Calculated properties

compound & symmetry & case & functional & V/N [Å3/atom] \\
\hline
Ti2WIn & P4/mmm & +1% uniaxial strain along [110] & HSE06 & 17.4 \\
K4GaBr5 & I4 & - & r2SCAN0 & 35.2 \\